[r²SCAN+rVV10] Ru2Ag3As5 in P-1: formation energy = -0.21 eV/atom
[DFT (r2SCAN)] Zr4TaNbN6 in Pm: formation energy = -1.69 eV/atom
[DFT (r2SCAN)] ZnGeF4 in P2_1/c: formation energy = -2.38 eV/atom
[DFT (r2SCAN)] Cu2RuO5 in C2/c: formation energy = -0.83 eV/atom
[DFT (r2SCAN)] Ca2Ga2TaN5 in P1, no spin: formation energy = -1.03 eV/atom
[r²SCAN+rVV10] niccolite (NiAs), no spin: formation energy = -0.31 eV/atom [experimental value: NiAs (hexagonal, P63/mmc): formation enthalpy = -72 kJ/mol (298 K)]
[DFT (r2SCAN)] Sr5C2Te in Cm: formation energy = -0.43 eV/atom
[r²SCAN+rVV10] Bi2PN in P21: formation energy = -0.02 eV/atom